With r2SCAN meta-GGA, we obtain for ErPdCu4 (space group F-43m) a mean Bader basin volume (Er) of 14.1 Å³, a mean Bader basin volume (Pd) of 19.0 Å³ and a mean Bader basin volume (Cu) of 12.9 Å³.

Calculations on BiMg2MnO6 (space group R3) with r2SCAN+U yield a mean Bader basin volume (Bi) of 15.3 Å³, a mean Bader basin volume (Mg) of 4.6 Å³, a mean Bader basin volume (Mn) of 7.0 Å³ and a mean Bader basin volume (O) of 13.1 Å³.

With r2SCAN+U, we obtain for SrIn2UBr8 (space group P-1, no. 2) a mean Bader basin volume (Sr) of 20.3 Å³, a mean Bader basin volume (In) of 33.6 Å³, a mean Bader basin volume (U) of 20.3 Å³ and a mean Bader basin volume (Br) of 42.2 Å³.

Calculations on C14H12Br2N2Pb (space group C2/c, no. 15) with r2SCAN+rVV10 yield a mean Bader basin volume (N) of 14.7 Å³, a mean Bader basin volume (H) of 6.7 Å³, a mean Bader basin volume (Pb) of 25.1 Å³, a mean Bader basin volume (C) of 9.9 Å³ and a mean Bader basin volume (Br) of 42.1 Å³.

With r2SCAN meta-GGA, we obtain for Au5In6 (space group C2/m) a mean Bader basin volume (Au) of 26.8 Å³ and a mean Bader basin volume (In) of 22.6 Å³.

With r2SCAN meta-GGA, we obtain for MgGeTeO6 (space group P-31c, no. 163) a mean Bader basin volume (Mg) of 5.1 Å³, a mean Bader basin volume (Ge) of 6.0 Å³, a mean Bader basin volume (Te) of 8.3 Å³ and a mean Bader basin volume (O) of 13.0 Å³.

With r2SCAN meta-GGA, we obtain for CaYZnIn (space group F-43m) a mean Bader basin volume (Ca) of 14.6 Å³, a mean Bader basin volume (Y) of 19.2 Å³, a mean Bader basin volume (Zn) of 29.3 Å³ and a mean Bader basin volume (In) of 38.8 Å³.

Calculations on Ba8Ag2Ge (space group Cm, no. 8) with r2SCAN meta-GGA yield a mean Bader basin volume (Ba) of 47.2 Å³, a mean Bader basin volume (Ag) of 55.7 Å³ and a mean Bader basin volume (Ge) of 52.2 Å³.

Calculations on AgAl7 (space group Fmmm, no. 69) with r2SCAN meta-GGA yield a mean Bader basin volume (Ag) of 21.5 Å³ and a mean Bader basin volume (Al) of 15.5 Å³.

With r2SCAN+U, we obtain for Sr4Fe4O11 (space group Pnnm, no. 58) a mean Bader basin volume (Sr) of 15.7 Å³, a mean Bader basin volume (Fe) of 7.9 Å³ and a mean Bader basin volume (O) of 12.6 Å³.

With r2SCAN meta-GGA, we obtain for Sc3Zn4Ga2 (space group C2/m, no. 12) a mean Bader basin volume (Sc) of 12.0 Å³, a mean Bader basin volume (Zn) of 18.9 Å³ and a mean Bader basin volume (Ga) of 21.6 Å³.

With r2SCAN+rVV10, we obtain for C13H7ClF3NO2S (space group P-1) a mean Bader basin volume (F) of 15.2 Å³.

With r2SCAN+rVV10, we obtain for BaAg3Bi2 (space group C2/m, no. 12) a mean Bader basin volume (Ba) of 29.5 Å³, a mean Bader basin volume (Ag) of 21.4 Å³ and a mean Bader basin volume (Bi) of 34.8 Å³.

Calculations on K2AgInCl6 (space group P2_1/c, no. 14) with r2SCAN+rVV10 yield a mean Bader basin volume (K) of 20.9 Å³, a mean Bader basin volume (Ag) of 18.9 Å³, a mean Bader basin volume (In) of 13.6 Å³ and a mean Bader basin volume (Cl) of 30.8 Å³.

With r2SCAN meta-GGA, we obtain for TiRhIrIn (space group I-4m2, no. 119) a mean Bader basin volume (Ti) of 9.4 Å³, a mean Bader basin volume (Rh) of 17.8 Å³, a mean Bader basin volume (Ir) of 20.9 Å³ and a mean Bader basin volume (In) of 14.3 Å³.

Calculations on Y2MnGa8 (space group P4/mmm, no. 123) with r2SCAN meta-GGA yield a mean Bader basin volume (Y) of 15.2 Å³, a mean Bader basin volume (Mn) of 13.1 Å³ and a mean Bader basin volume (Ga) of 20.0 Å³.

Calculations on germanium ditelluride (space group Ibam, no. 72) with r2SCAN+rVV10 yield a mean Bader basin volume (Ge) of 19.0 Å³ and a mean Bader basin volume (Te) of 42.3 Å³.

With r2SCAN meta-GGA, we obtain for K3Sc3HfS8 (space group R-3m) a mean Bader basin volume (K) of 21.1 Å³, a mean Bader basin volume (Sc) of 10.2 Å³, a mean Bader basin volume (Hf) of 12.3 Å³ and a mean Bader basin volume (S) of 31.2 Å³.

With r2SCAN meta-GGA, we obtain for CaSbO2At (space group Cmcm) a mean Bader basin volume (Ca) of 13.6 Å³, a mean Bader basin volume (Sb) of 19.0 Å³, a mean Bader basin volume (O) of 14.5 Å³ and a mean Bader basin volume (At) of 45.7 Å³.

With r2SCAN meta-GGA, we obtain for PtCrO4 (space group I41md) a mean Bader basin volume (Pt) of 11.9 Å³, a mean Bader basin volume (Cr) of 7.0 Å³ and a mean Bader basin volume (O) of 10.5 Å³.

Calculations on C4H3NO3 (space group P21/c) with r2SCAN+rVV10 yield a mean Bader basin volume (C) of 7.4 Å³, a mean Bader basin volume (H) of 4.3 Å³, a mean Bader basin volume (O) of 16.0 Å³ and a mean Bader basin volume (N) of 13.7 Å³.

Calculations on Fr2LiSbAt6 (space group Fm-3m, no. 225) with r2SCAN+rVV10 yield a mean Bader basin volume (Fr) of 47.6 Å³, a mean Bader basin volume (Li) of 4.2 Å³, a mean Bader basin volume (Sb) of 24.3 Å³ and a mean Bader basin volume (At) of 55.3 Å³.

With r2SCAN+rVV10, we obtain for BaSrIn2Cl6 (space group R3) a mean Bader basin volume (Ba) of 28.1 Å³, a mean Bader basin volume (Sr) of 19.8 Å³, a mean Bader basin volume (In) of 32.0 Å³ and a mean Bader basin volume (Cl) of 33.1 Å³.

Calculations on FrEuSb (space group P4/nmm, no. 129) with r2SCAN+rVV10 yield a mean Bader basin volume (Fr) of 50.1 Å³, a mean Bader basin volume (Eu) of 25.6 Å³ and a mean Bader basin volume (Sb) of 61.4 Å³.